According to PBEsol+U+SOC, the (100) surface of Ni$_2$NdP$_2$ (#139) (3.9 Å slab) has a net magnetization of 0.65 Bohr magnetons per atom.